Formula	Symmetry	System	Theory	Remark	Result	measured
Al2O3	Cmc21	(100) surface, 19.4 Å film	DFT-r2SCAN	-	surface formation energy 1.99 J/m2	Al2O3 (phase not stated): mean surface energy = 0.905 J/m² (face)
Nb3Ni5Sb5	#5	substitutional titanium on the niobium site (site 1 of 2), 1 in 6	MACE-MPA-0 (machine-learned potential)	-	ΔE_sub -1.12 eV	-
AgPSe (100)	#62	6.1 Å film	DFT-HSE06	-	calculated band gap E_g 0.00 eV	-
In7GaSe5S3	#6	freestanding sheet, 1 layer	r2SCAN+D3(BJ)	doubtful	IP 6.24 eV	-
CrMnRh6	P4/mmm	Cu substituting for Mn, 1 in 4	DFT-PBEsol	-	unit cell dimension a 5.290 Å; unit cell dimension c 3.734 Å; average bond length at the dopant site (12 nearest neighbors) 2.665 Å; volume change per atom -0.188 %	-
In2Al3P5	#119	substitutional tin on the phosphorus site (next to 4 In), 1 in 25	r2SCAN+D3(BJ)-ATM	-	total spin moment per cell 1 μB; maximum spin magnetic moment on a single atom 0.163 μB	-
In2Ga2B4As5P3	#1	-	DFT-HSE06	-	calculated band gap E_g 0.86 eV	-
YPd2Si2 (100)	#139	12.3 Å film	WC	-	electronic density of states near the Fermi level (within about 0.2 eV) 0.624 states/eV per atom	-
Zr2AlSi2	-	(100)-oriented slab, about 8 Å thick (on the ordered crystal's own axes)	PBEsol+D3(BJ)-ATM	-	electronic density of states near the Fermi level (within about 0.2 eV) 0.557 states/eV per atom	-
CaAg2Se2 (11-20)	#164	6.4 Å film	r2SCAN+D4	-	calculated lowest direct band-gap energy E_dir 1.317 eV	-
BaPtBi	#187	substitutional cesium on the barium site, 1 in 8	optB88-vdW	-	electronic density of states near the Fermi level (within about 0.4 eV) 0.641 states/eV per atom	-
Cd4Hg6Se4TeS5	Pm	-	DFT-r2SCAN	-	enthalpy of formation -0.40 eV atom⁻¹	-